{"compound": "α-cristobalite SiO₂(101) slab terminated by 4.9 single Si–OH groups per nm² of surface", "system": "etch step (*O)3Si(SH) + HF(g) → (*O)2SiF(SH) + *OH (HF breaking the Si-O back bond), 1.63 nm² surface cell", "method": "transition-state theory on HSE06-D3(BJ)//r2SCAN+rVV10 with a ωB97M-V cluster correction", "remark": "r2SCAN+rVV10 missed its lab check on barriers", "log base 10 of the number of barrier crossings per second per open site from the gas at 25 °C and 1 Torr": -12.8, "log base 10 of the number of barrier crossings per second per open site from the gas at 250 °C and 1 Torr": -6.4, "log base 10 of the number of barrier crossings per second per open site from the gas at 600 °C and 1 Torr": -3.0, "log10 of the rate constant in s⁻¹ for reaction from the adsorbed state at 25 °C": -11.1, "log10 of the rate constant in s⁻¹ for reaction from the adsorbed state at 250 °C": -1.3, "log10 of the rate constant in s⁻¹ for reaction from the adsorbed state at 600 °C": 4.0}
{"compound": "InGaZnO₄ in the amorphous phase", "system": "O atom (neighbours Ga at 1.97 Å (which has 4 O), Zn at 2.03 Å (5 O), In at 2.09 Å (5 O), In at 2.33 Å (4 O); 2.39 Å from the defect) at an O vacancy (charge 0; the missing O was bonded to 1 In, 2 Ga and 1 Zn; nearest metals In at 1.6 Å, Zn at 2.0 Å, Ga at 2.3 Å, Ga at 2.5 Å and Ga at 2.8 Å)", "method": "LAK with a full core hole on r2SCAN geometries", "remark": "such values missed their lab check; a learned potential made the glass", "O K-edge XAS onset shift vs. the same atom in the defect-free structure [eV]": 0.05, "defect-induced shift of the same atom's O K-edge absorption centroid [eV]": 0.63}